First-principles data

ordered ZrIn0.5Al0.5 [Cmmm] by HSE06 -> calculated bandgap energy 0.00 eV
K2AcLaSe4 [P2/m] by DD-r²SCANH -> calculated bandgap energy 3.88 eV
PtSBr2 [P2_1/m], -1% biaxial strain in the (100) plane by HSE06 -> calculated bandgap energy 2.11 eV
Pb4SSe2Te [R3m], +1.5% biaxial strain in the (11-20) plane by MS1 -> calculated bandgap energy 0.65 eV